Crystal; Case; Method; Remark; Result
InGaZnO₄ with an amorphous structure; "O atom (bonded to 2 Ga and 1 Zn; 3.84 Å from the defect) at an O vacancy (charge +2; the missing O was bonded to 1 In, 2 Ga and 1 Zn; nearest metals Ga at 2.2 Å, Ga at 2.2 Å, In at 2.3 Å, Zn at 2.7 Å and In at 3.3 Å)"; DFT-r2SCAN; "not checked against measurements; a learned potential made the glass; without the cell's charged background, about 0.2 eV higher per unit of positive charge; with the core hole its sign may differ"; "O 1s binding energy shift in the initial-state approximation, relative to the O mean in the pristine film 0.32 eV; defect-induced initial-state shift in the O 1s binding energy of the same atom 0.04 eV"
amorphous Ga-Zn oxide (Ga:Zn = 1:1); "O atom (bonded to 2 Ga and 1 Zn; 2.51 Å from the defect) at an O vacancy (charge 0; the missing O was bonded to 2 Ga and 2 Zn; nearest metals Ga at 1.4 Å, Ga at 1.6 Å, Zn at 2.3 Å, Zn at 2.8 Å and Zn at 2.9 Å)"; DFT-r2SCAN; "not checked against measurements; a learned potential made the glass; with the core hole its sign may differ"; "O 1s binding energy shift in the initial-state approximation, relative to the O mean in the pristine film 0.07 eV; defect-induced initial-state shift in the O 1s binding energy of the same atom 0.05 eV"
amorphous In-Ga-Zn oxide (In:Ga:Zn = 1:2:1); "O atom (bonded to 1 In and 2 Ga; 3.60 Å from the defect) at an O vacancy (charge 0; the missing O was bonded to 1 Ga and 3 Zn; nearest metals Zn at 1.5 Å, Zn at 1.6 Å, Zn at 1.6 Å, Ga at 2.7 Å and In at 3.5 Å)"; DFT-r2SCAN; "not checked against measurements; a learned potential made the glass; with the core hole its sign may differ"; "O 1s binding energy shift in the initial-state approximation, relative to the O mean in the pristine film -0.28 eV; defect-induced initial-state shift in the O 1s binding energy of the same atom 0.01 eV"
In-Ga-Zn oxide (amorphous, 3:1:2 metal atomic ratio); "O atom (bonded to 2 In and 1 Ga; 3.39 Å from the defect) at an O vacancy (charge +2; the missing O was bonded to 1 In and 3 Zn; nearest metals Zn at 2.2 Å, In at 2.3 Å, Zn at 2.5 Å, Zn at 2.5 Å and Zn at 3.4 Å)"; DFT-r2SCAN; "not checked against measurements; a learned potential made the glass; without the cell's charged background, about 0.2 eV higher per unit of positive charge; with the core hole its sign may differ"; "O 1s binding energy shift in the initial-state approximation, relative to the O mean in the pristine film 0.27 eV; defect-induced initial-state shift in the O 1s binding energy of the same atom 0.23 eV"
In-Ga-Zn oxide (amorphous, 1:3:2 metal atomic ratio); "O atom (bonded to 1 In, 2 Ga and 1 Zn; to 1 In, 1 Ga and 1 Zn without the defect; 2.57 Å from the defect) at interstitial H (charge -1; as H on metal; nearest metals Zn at 1.7 Å, In at 1.8 Å, Ga at 2.8 Å, In at 3.2 Å and Zn at 3.2 Å)"; DFT-r2SCAN; "not checked against measurements; a learned potential made the glass; the structure isn't a minimum in HSE06; usually not the lowest form at this charge; without the cell's charged background, about 0.2 eV higher per unit of positive charge; with the core hole its sign may differ"; "O 1s binding energy shift in the initial-state approximation, relative to the O mean in the pristine film -0.12 eV; defect-induced initial-state shift in the O 1s binding energy of the same atom -0.06 eV"
In-Ga-Zn oxide (amorphous, 1:1:2 metal atomic ratio); "O atom (bonded to 1 In and 2 Ga; 3.03 Å from the defect) at an O vacancy holding one H (charge -1; as H on metal; the missing O was bonded to 2 Ga and 1 Zn; nearest metals Ga at 1.6 Å, Zn at 2.0 Å, In at 3.0 Å, Zn at 3.2 Å and Zn at 3.4 Å)"; DFT-r2SCAN; "not checked against measurements; a learned potential made the glass; it may ionize in a larger cell; metals trap two of the electrons, and in HSE06 such forms are almost never as stable as charge +1; includes a lasting rearrangement of the glass; without the cell's charged background, about 0.2 eV higher per unit of positive charge; with the core hole its sign may differ"; "O 1s binding energy shift in the initial-state approximation, relative to the O mean in the pristine film 0.10 eV; defect-induced initial-state shift in the O 1s binding energy of the same atom 0.18 eV"
In₂O₃ with an amorphous structure; "O atom (bonded to 4 In; 3.96 Å from the defect) at interstitial H (charge -1; as H on metal; nearest metals In at 1.9 Å, In at 1.9 Å, In at 2.7 Å, In at 2.7 Å and In at 3.4 Å)"; DFT-r2SCAN; "not checked against measurements; a learned potential made the glass; usually not the lowest form at this charge; includes a lasting rearrangement of the glass; without the cell's charged background, about 0.2 eV higher per unit of positive charge; with the core hole its sign may differ"; "O 1s binding energy shift in the initial-state approximation, relative to the O mean in the pristine film 0.10 eV; defect-induced initial-state shift in the O 1s binding energy of the same atom -0.10 eV"
In-Ga-Zn oxide (amorphous, 2:2:1 metal atomic ratio); "O atom (bonded to 2 In and 1 Ga; 1.71 Å from the defect) at interstitial H (charge +1; as a hydroxyl; nearest metals In at 2.3 Å, Ga at 2.6 Å, In at 2.6 Å, In at 2.7 Å and Ga at 2.9 Å)"; DFT-r2SCAN; "not checked against measurements; a learned potential made the glass; without the cell's charged background, about 0.2 eV higher per unit of positive charge; with the core hole its sign may differ"; "O 1s binding energy shift in the initial-state approximation, relative to the O mean in the pristine film -0.04 eV; defect-induced initial-state shift in the O 1s binding energy of the same atom 0.03 eV"
In-Ga-Zn oxide (amorphous, 2:3:1 metal atomic ratio); "O atom (bonded to 2 In and 1 Ga; 3.78 Å from the defect) at interstitial H (charge +1; as a hydroxyl; nearest metals Ga at 2.4 Å, In at 2.4 Å, Zn at 2.5 Å, Ga at 2.6 Å and Ga at 2.9 Å)"; DFT-r2SCAN; "not checked against measurements; a learned potential made the glass; without the cell's charged background, about 0.2 eV higher per unit of positive charge; with the core hole its sign may differ"; "O 1s binding energy shift in the initial-state approximation, relative to the O mean in the pristine film -0.01 eV; defect-induced initial-state shift in the O 1s binding energy of the same atom 0.21 eV"
Ga₂O₃ with an amorphous structure; O atom (neighbours Ga at 1.84 Å (which has 5 O), Ga at 1.86 Å (4 O), Ga at 1.97 Å (6 O)), defect-free, quenched sample 3; DFT-r2SCAN; "not checked against measurements; a learned potential made the glass"; O 1s binding energy shift in the initial-state approximation, relative to the O mean in the pristine film -0.66 eV
In-Ga-Zn oxide (amorphous, 2:1:1 metal atomic ratio); "O atom (bonded to 2 In and 1 Ga; 2.41 Å from the defect) at interstitial H (charge -1; as H on metal; nearest metals Ga at 1.5 Å, In at 2.3 Å, In at 2.9 Å, In at 3.1 Å and In at 3.3 Å)"; DFT-r2SCAN; "not checked against measurements; a learned potential made the glass; usually not the lowest form at this charge; includes a lasting rearrangement of the glass; without the cell's charged background, about 0.2 eV higher per unit of positive charge; with the core hole its sign may differ"; "O 1s binding energy shift in the initial-state approximation, relative to the O mean in the pristine film 0.16 eV; defect-induced initial-state shift in the O 1s binding energy of the same atom 0.27 eV"
amorphous In-Ga oxide (In:Ga = 3:1); "O atom (bonded to 3 In and 1 Ga; 3.95 Å from the defect) at interstitial H (charge +1; as a hydroxyl; nearest metals In at 2.5 Å, In at 2.7 Å, In at 2.7 Å, Ga at 2.8 Å and Ga at 2.9 Å)"; DFT-r2SCAN; "not checked against measurements; a learned potential made the glass; includes a lasting rearrangement of the glass; without the cell's charged background, about 0.2 eV higher per unit of positive charge; with the core hole its sign may differ"; "O 1s binding energy shift in the initial-state approximation, relative to the O mean in the pristine film -0.15 eV; defect-induced initial-state shift in the O 1s binding energy of the same atom 0.11 eV"
amorphous indium zinc oxide with an atomic In:Zn ratio of 1:5; "O atom (bonded to 1 In and 3 Zn; 3.75 Å from the defect) at interstitial H (charge -1; as a hydroxyl; nearest metals Zn at 2.3 Å, Zn at 2.3 Å, Zn at 2.6 Å, Zn at 2.7 Å and Zn at 2.9 Å)"; DFT-r2SCAN; "not checked against measurements; a learned potential made the glass; it may ionize in a larger cell; metals trap two of the electrons, and in HSE06 such forms are almost never as stable as charge +1; without the cell's charged background, about 0.2 eV higher per unit of positive charge; with the core hole its sign may differ"; "O 1s binding energy shift in the initial-state approximation, relative to the O mean in the pristine film -0.01 eV; defect-induced initial-state shift in the O 1s binding energy of the same atom 0.10 eV"
amorphous gallium zinc oxide with an atomic Ga:Zn ratio of 2:1; "O atom (bonded to 3 Ga and 1 Zn; 3.51 Å from the defect) at an O vacancy (charge +2; the missing O was bonded to 2 Ga and 2 Zn; nearest metals Ga at 1.8 Å, Zn at 2.3 Å, Zn at 2.6 Å, Ga at 2.6 Å and Zn at 3.0 Å)"; DFT-r2SCAN; "not checked against measurements; a learned potential made the glass; includes a lasting rearrangement of the glass; without the cell's charged background, about 0.2 eV higher per unit of positive charge; with the core hole its sign may differ"; "O 1s binding energy shift in the initial-state approximation, relative to the O mean in the pristine film 0.06 eV; defect-induced initial-state shift in the O 1s binding energy of the same atom -0.01 eV"
In-Ga-Zn oxide (amorphous, 10:1:1 metal atomic ratio); "O atom (of a hydroxyl; neighbours In at 2.24 Å (which has 6 O), In at 2.40 Å (6 O), In at 2.44 Å (6 O); H at 0.967 Å; 0.97 Å from the defect) at an O vacancy holding two H (charge +2; as one H on metal and a hydroxyl; the missing O was bonded to 4 In; nearest metals In at 2.1 Å, In at 2.2 Å, In at 2.3 Å, In at 2.3 Å and In at 3.4 Å)"; DFT-r2SCAN; "not checked against measurements; a learned potential made the glass; without the cell's charged background, about 0.2 eV higher per unit of positive charge; with the core hole its sign may differ"; "O 1s binding energy shift in the initial-state approximation, relative to the O mean in the pristine film 0.92 eV; defect-induced initial-state shift in the O 1s binding energy of the same atom 1.64 eV"